Computed values

Within r2SCAN, Al$_2$Pt$_3$Mn (Imma, No. 74) is found to have a Mn 3d partial density of states at the Fermi level per eV per Mn atom of 0.26, a Pt 5d partial density of states at the Fermi level per eV per Pt atom of 0.24 and an Al 3p partial density of states at the Fermi level per eV per Al atom of 0.25. BaAu4Si2 (Cmmm) was studied in r2SCAN, where its Ba 5d partial density of states at the Fermi level per eV per Ba atom equals 0.55, its Au 5d partial density of states at the Fermi level per eV per Au atom equals 0.087 and its Si 3p partial density of states at the Fermi level per eV per Si atom equals 0.40. IrCa$_2$Sr (Cmcm, No. 63) was studied in r2SCAN, where its Sr 4d partial density of states at the Fermi level per eV per Sr atom equals 0.57, its Ca 3d partial density of states at the Fermi level per eV per Ca atom equals 0.34 and its Ir 5d partial density of states at the Fermi level per eV per Ir atom equals 0.27. Within r2SCAN, Hf4C2Se (R-3m) is found to have a Hf 5d partial density of states at the Fermi level per eV per Hf atom of 0.39, a C 2p partial density of states at the Fermi level per eV per C atom of 0.075 and a Se 4p partial density of states at the Fermi level per eV per Se atom of 0.039. Ba2In2Sb2P (P-1) was studied in r2SCAN+rVV10, where its Ba 5d partial density of states at the Fermi level per eV per Ba atom equals 0.11, its In 5s partial density of states at the Fermi level per eV per In atom equals 0.078, its In 5p partial density of states at the Fermi level per eV per In atom equals 0.17, its Sb 5s partial density of states at the Fermi level per eV per Sb atom equals 0.035, its Sb 5p partial density of states at the Fermi level per eV per Sb atom equals 0.30 and its P 3p partial density of states at the Fermi level per eV per P atom equals 0.073. Ru$_5$Hf$_2$B$_4$ (Pbam, No. 55) was studied in r2SCAN, where its Hf 5d partial density of states at the Fermi level per eV per Hf atom equals 0.38, its Ru 4d partial density of states at the Fermi level per eV per Ru atom equals 0.53 and its B 2p partial density of states at the Fermi level per eV per B atom equals 0.21. Within r2SCAN, BiAgPd$_2$ (P4/mmm, No. 123) is found to have a Pd 4d partial density of states at the Fermi level per eV per Pd atom of 0.25, an Ag 4d partial density of states at the Fermi level per eV per Ag atom of 0.036, a Bi 6s partial density of states at the Fermi level per eV per Bi atom of 0.066 and a Bi 6p partial density of states at the Fermi level per eV per Bi atom of 0.34. Within r2SCAN, L21 HfCo$_2$Si is found to have a Co 3d partial density of states at the Fermi level per eV per Co atom of 0.15, a Hf 5d partial density of states at the Fermi level per eV per Hf atom of 0.23 and a Si 3p partial density of states at the Fermi level per eV per Si atom of 0.098. Mg$_6$Y$_3$Ca (P2$_1$/m, No. 11) was studied in r2SCAN, where its Ca 3d partial density of states at the Fermi level per eV per Ca atom equals 0.71 and its Y 4d partial density of states at the Fermi level per eV per Y atom equals 1.17. Within r2SCAN, Al$_2$Cu$_3$Pd (Fddd, No. 70) is found to have a Pd 4d partial density of states at the Fermi level per eV per Pd atom of 0.19, a Cu 3d partial density of states at the Fermi level per eV per Cu atom of 0.084 and an Al 3p partial density of states at the Fermi level per eV per Al atom of 0.33. Within r2SCAN, Sr2MgAg6 (P-3m1) is found to have a Sr 4d partial density of states at the Fermi level per eV per Sr atom of 0.68 and an Ag 4d partial density of states at the Fermi level per eV per Ag atom of 0.039. Within r2SCAN+rVV10, Y6AgSe4 (Cmcm) is found to have an Ag 4d partial density of states at the Fermi level per eV per Ag atom of 0.084, an Y 4d partial density of states at the Fermi level per eV per Y atom of 0.83 and a Se 4p partial density of states at the Fermi level per eV per Se atom of 0.080. Cu$_2$YGe$_2$ (I4/mmm, No. 139) was studied in r2SCAN, where its Y 4d partial density of states at the Fermi level per eV per Y atom equals 0.38, its Cu 3d partial density of states at the Fermi level per eV per Cu atom equals 0.080, its Ge 4s partial density of states at the Fermi level per eV per Ge atom equals 0.017 and its Ge 4p partial density of states at the Fermi level per eV per Ge atom equals 0.22. Ir$_2$Dy$_7$Te$_2$ (Imm2, No. 44) was studied in r2SCAN, where its Dy 5d partial density of states at the Fermi level per eV per Dy atom equals 0.70, its Ir 5d partial density of states at the Fermi level per eV per Ir atom equals 0.22, its Te 5s partial density of states at the Fermi level per eV per Te atom equals 0.008 and its Te 5p partial density of states at the Fermi level per eV per Te atom equals 0.049. Cr4Ru (I4/m) was studied in r2SCAN, where its Cr 3d partial density of states at the Fermi level per eV per Cr atom equals 0.42 and its Ru 4d partial density of states at the Fermi level per eV per Ru atom equals 0.81. Co$_5$Cu$_3$Sr$_7$BaO$_{24}$ (Cm, No. 8) was studied in r2SCAN+U, where its Ba 5d partial density of states at the Fermi level per eV per Ba atom equals 0.025, its Sr 4d partial density of states at the Fermi level per eV per Sr atom equals 0.028, its Cu 3d partial density of states at the Fermi level per eV per Cu atom equals 0.42, its Co 3d partial density of states at the Fermi level per eV per Co atom equals 0.27 and its O 2p partial density of states at the Fermi level per eV per O atom equals 0.63. Y4Ni2InGe4 (C2/m) was studied in r2SCAN, where its Y 4d partial density of states at the Fermi level per eV per Y atom equals 0.37, its Ni 3d partial density of states at the Fermi level per eV per Ni atom equals 0.39, its In 5s partial density of states at the Fermi level per eV per In atom equals 0.013, its In 5p partial density of states at the Fermi level per eV per In atom equals 0.17, its Ge 4s partial density of states at the Fermi level per eV per Ge atom equals 0.013 and its Ge 4p partial density of states at the Fermi level per eV per Ge atom equals 0.17. Within r2SCAN, FeZr$_6$Te$_2$ (P$\bar{6}$2m, No. 189) is found to have a Zr 4d partial density of states at the Fermi level per eV per Zr atom of 0.71, a Fe 3d partial density of states at the Fermi level per eV per Fe atom of 0.58, a Te 5s partial density of states at the Fermi level per eV per Te atom of 0.009 and a Te 5p partial density of states at the Fermi level per eV per Te atom of 0.046. Within r2SCAN, Ca$_6$Si$_5$N$_2$ (Pmmn, No. 59) is found to have a Ca 3d partial density of states at the Fermi level per eV per Ca atom of 0.11, a Si 3p partial density of states at the Fermi level per eV per Si atom of 0.14 and a N 2p partial density of states at the Fermi level per eV per N atom of 0.047. CoSc$_3$ (P2$_1$2$_1$2$_1$, No. 19) was studied in r2SCAN, where its Sc 3d partial density of states at the Fermi level per eV per Sc atom equals 0.87 and its Co 3d partial density of states at the Fermi level per eV per Co atom equals 0.36. CsCr5Te8 (C2/m) was studied in r2SCAN+rVV10, where its Cr 3d partial density of states at the Fermi level per eV per Cr atom equals 0.21, its Te 5s partial density of states at the Fermi level per eV per Te atom equals 0.011 and its Te 5p partial density of states at the Fermi level per eV per Te atom equals 0.21. AuCa$_6$Sb$_2$ (P$\bar{6}$2m, No. 189) was studied in r2SCAN+rVV10, where its Ca 3d partial density of states at the Fermi level per eV per Ca atom equals 0.10, its Au 5d partial density of states at the Fermi level per eV per Au atom equals 0.007, its Sb 5s partial density of states at the Fermi level per eV per Sb atom equals 0.003 and its Sb 5p partial density of states at the Fermi level per eV per Sb atom equals 0.042. Nb$_2$Ta$_2$BaO$_6$ (P4/mmm, No. 123) was studied in r2SCAN, where its Ba 5d partial density of states at the Fermi level per eV per Ba atom equals 0.032, its Ta 5d partial density of states at the Fermi level per eV per Ta atom equals 0.67, its Nb 4d partial density of states at the Fermi level per eV per Nb atom equals 0.17 and its O 2p partial density of states at the Fermi level per eV per O atom equals 0.033. Within r2SCAN, NiTi$_2$As$_2$ (P6$_3$/mmc, No. 194) is found to have a Ti 3d partial density of states at the Fermi level per eV per Ti atom of 0.55, a Ni 3d partial density of states at the Fermi level per eV per Ni atom of 0.15, an As 4s partial density of states at the Fermi level per eV per As atom of 0.003 and an As 4p partial density of states at the Fermi level per eV per As atom of 0.020. SrCaSn2 (P4/mmm) was studied in r2SCAN, where its Sr 4d partial density of states at the Fermi level per eV per Sr atom equals 0.16, its Ca 3d partial density of states at the Fermi level per eV per Ca atom equals 0.16, its Sn 5s partial density of states at the Fermi level per eV per Sn atom equals 0.035 and its Sn 5p partial density of states at the Fermi level per eV per Sn atom equals 0.34. Al$_4$Ag$_8$La (I4/mmm, No. 139) was studied in r2SCAN, where its La 5d partial density of states at the Fermi level per eV per La atom equals 1.06, its La 4f partial density of states at the Fermi level per eV per La atom equals 0.071, its Ag 4d partial density of states at the Fermi level per eV per Ag atom equals 0.053 and its Al 3p partial density of states at the Fermi level per eV per Al atom equals 0.37. Within r2SCAN, Y$_5$Ge$_6$ (Cmmm, No. 65) is found to have an Y 4d partial density of states at the Fermi level per eV per Y atom of 0.51, a Ge 4s partial density of states at the Fermi level per eV per Ge atom of 0.027 and a Ge 4p partial density of states at the Fermi level per eV per Ge atom of 0.21. Within r2SCAN, AlPtNiMn (I$\bar{4}$m2, No. 119) is found to have a Mn 3d partial density of states at the Fermi level per eV per Mn atom of 0.23, a Ni 3d partial density of states at the Fermi level per eV per Ni atom of 0.30, a Pt 5d partial density of states at the Fermi level per eV per Pt atom of 0.17 and an Al 3p partial density of states at the Fermi level per eV per Al atom of 0.29. Within r2SCAN, CoVP$_2$ (Pmc2$_1$, No. 26) is found to have a V 3d partial density of states at the Fermi level per eV per V atom of 0.61, a Co 3d partial density of states at the Fermi level per eV per Co atom of 0.38 and a P 3p partial density of states at the Fermi level per eV per P atom of 0.075. Within r2SCAN, In$_5$Y$_4$Ba (P4/mmm, No. 123) is found to have a Ba 5d partial density of states at the Fermi level per eV per Ba atom of 0.72, an Y 4d partial density of states at the Fermi level per eV per Y atom of 0.73, an In 5s partial density of states at the Fermi level per eV per In atom of 0.060 and an In 5p partial density of states at the Fermi level per eV per In atom of 0.30. Al$_9$Rh$_2$Sc$_3$ (Immm, No. 71) was studied in r2SCAN, where its Sc 3d partial density of states at the Fermi level per eV per Sc atom equals 0.40, its Rh 4d partial density of states at the Fermi level per eV per Rh atom equals 0.34 and its Al 3p partial density of states at the Fermi level per eV per Al atom equals 0.14. Within r2SCAN, Ti$_3$HfP (Pnma, No. 62) is found to have a Hf 5d partial density of states at the Fermi level per eV per Hf atom of 0.72, a Ti 3d partial density of states at the Fermi level per eV per Ti atom of 0.92 and a P 3p partial density of states at the Fermi level per eV per P atom of 0.065.